Calculated properties

When La₂CoAuC [P4/mmm, no. 123] is calculated with MACE-MPA-0 (machine-learned potential), the lowest optical phonon frequency at Γ (imaginary shown as negative) is -26.26 cm⁻¹.

When ordered Mg₀.₄Cd₀.₂Hg₀.₄Te [C222₁, no. 20] is calculated with r²SCAN+rVV10, the directionally averaged hole effective mass (harmonic mean) is 0.227 m0 and the ΔE relative to the C222 configuration is -0.003 meV atom⁻¹.

We ran hybrid DFT (HSE06) on Ba₂CaRuSe₆ [I4/m, no. 87] (-2.4% isotropic strain within the (001) plane) and found that its calculated lowest direct band-gap energy E_dir is 1.288 eV and its largest single-site spin moment (m_max) is 0.000 Bohr magnetons.

When Ir₃Ni₃Cd₂ [Pmmm, no. 47] is calculated with DFT (LDA), the density of states within about 0.2 eV of the Fermi energy is 1.411 states/eV per atom and the largest single-site spin moment (m_max) is 0.000 Bohr magnetons.

We ran DFT (r2SCAN) on V3RhPt4 [Amm2] (at 16 GPa) and found that its density of states within about 0.2 eV of the Fermi energy is 0.918 states/eV per atom.

We ran mBEEF on YLuTa₂N₄O₂ [Fmm2, no. 42] and found that its calculated VBM–CBM gap is 1.19 eV.

When CdMn3Se2Te2 [R3m] is calculated with r²SCAN+rVV10 (remark: not the ground state), the magnetic moment is 1.88 Bohr magnetons per atom.

We ran OFR2 on HfNiGeSi [P4/nmm, no. 129] and found that its V/N is 15.1 Å³ per atom.

We ran SevenNet-l3i5 (machine-learned potential) on Mo₄Mn₅CrNi₂ [C2/m, no. 12] and found that its VRH shear modulus G is 71.49 GPa, its Hill-averaged Young's modulus is 191.4 GPa, its Poisson's ratio from the Hill-averaged bulk and shear moduli is 0.339, its longitudinal acoustic velocity (polycrystalline average) is 5.630 km s⁻¹, its S-wave velocity of the polycrystalline material is 2.780 km s⁻¹ and its Debye temperature (elastic) is 401.6 K.

We ran DFT (r2SCAN) on Sr2FeAsO6 [I4/m] (spins ferromagnetic) and found that its magnetic moment is 0.50 Bohr magnetons per atom.

When Ti₂CrRuN₄ [P3m1, no. 156] is calculated with DFT-PBEsol, the V/N is 9.1 Å³ per atom.

When MgTi3Fe4 [R-3m] is calculated with SevenNet-0 (machine-learned potential), the C44 is 46.73 GPa, the Poisson's ratio from the Hill-averaged bulk and shear moduli is 0.395, the longitudinal acoustic velocity (polycrystalline average) is 5.622 km s⁻¹, the S-wave velocity of the polycrystalline material is 2.345 km s⁻¹ and the Debye temperature (elastic) is 334.3 K.

When Li₂ReO₃ [R3̄c, no. 167] is calculated with DFT-PBEsol (remark: not the ground state), the density of states within about 0.4 eV of the Fermi energy is 0.465 states/eV per atom and the spin polarisation in the vicinity of the Fermi level is -0.06 %.

We ran DFT (r2SCAN) on Sr4CaCu [P4/mmm] and found that its incompressibility is 16 GPa.

When Ti₇Co [Im3̄m, no. 229] is calculated with PET-OMat-S (machine-learned potential) (remark: without LO-TO splitting), the ω_max(Γ) is 245 cm⁻¹.

When CaLa2PbO6 [R-3] is calculated with N12, the directionally averaged hole effective mass (harmonic mean) is 1.371 m0.

We ran hybrid DFT (HSE06) on Zr2S [P63/mmc] and found that its V/N is 20.1 Å³ per atom.

When ordered TiNi₂In₀.₅Ga₀.₅ [P4/mmm, no. 123] is calculated with hybrid DFT (HSE06) (remark: doubtful: it relaxed to a cell whose proportions differ from the given one's by over 8%), the calculated VBM–CBM gap is 0.00 eV.

We ran DFT (LDA) on SnTeS₄ [P2/m, no. 10] (+3% [100]/[010] shear strain) (remark: doubtful) and found that its directionally averaged hole effective mass (harmonic mean) is 0.635 m0.

When LuPt₃Ge [P4mm, no. 99] is calculated with r²SCAN-L, the calculated VBM–CBM gap is 0.00 eV.

When Co₆Sn₅Al [Cmmm, no. 65] (FM) is calculated with DFT-PBEsol, the magnetic moment is 0.33 Bohr magnetons per atom.

We ran SCAN on Ni₃AgCuGa₃ [Pmm2, no. 25] (pressurized to 12 GPa) and found that its density of states within about 0.2 eV of the Fermi energy is 0.440 states/eV per atom.

We ran MACE-MPA-0 (machine-learned potential) on MnPt9Au2 [P4/mmm] (-0.75% biaxial strain in the (100) plane) and found that its V/N is 15.7 Å³ per atom.

We ran hybrid DFT (HSE06) on PdAu6Ga [I4/mmm] and found that its incompressibility is 145 GPa.

When VPt3Se6Te2 [P3m1] (+1% uniaxial strain along [11-20]) is calculated with rev-vdW-DF2, the V/N is 21.9 Å³ per atom.

When changchengite (IrBiS) is calculated with DFT (r2SCAN), the directionally averaged hole effective mass (harmonic mean) is 0.422 m0.

When NiAu8 [I4/mmm] is calculated with EAM (force field) (remark: without LO-TO splitting), the ω_max(Γ) is 142 cm⁻¹.

We ran DFT (r2SCAN) on MgCd₄Zn₂Te₇ [Imm2, no. 44] (ε_[100] = +2%, uniaxial) and found that its V/N is 33.3 Å³ per atom.

When Ni₅Cu₃ [R3̄m, no. 166] is calculated with DFT (r2SCAN) (remark: doubtful: it includes the strain energy of another functional's geometry), the ΔEf is 0.06 eV/atom.

When CaLa3Ni2Si2 [P1] is calculated with DFT-PBEsol, the density of states within about 0.4 eV of the Fermi energy is 0.736 states/eV per atom.

We ran r²SCAN+rVV10 on Pb₄MnSe₂Te₃ [I4mm, no. 107] (-2.4% isotropic strain within the (001) plane) (remark: not the ground state) and found that its V/N is 29.1 Å³ per atom.

When ordered Cd₀.₈Zn₀.₂S [I4̄m2, no. 119] (-2.4% isotropic strain within the (001) plane) is calculated with WC, the V/N is 23.4 Å³ per atom.